Calculated properties

According to hybrid DFT (HSE06), a vacancy on the hafnium sublattice in Hf1 O2 [Pca2$_1$] (total magnetic moment 0 μB for q = 0 and 1 μB for q = -1) (remark: the same atoms are lower as another defect) has a ΔQ (0/-1) of 6.40 amu^½ Å and a largest atom displacement on changing charge state, 0/-1 of 1.05 Å.